Simulation summary

With r2SCAN meta-GGA, we obtain for Ag2RbCsTe2 in P-3m1 a m_h* (harmonic average over directions) of 0.186 m_0.
Calculations on GaAg2NaCl6 in R3 with DFT (PBEsol) (remark: doubtful) yield a m_h* (harmonic average over directions) of 2.929 m_0.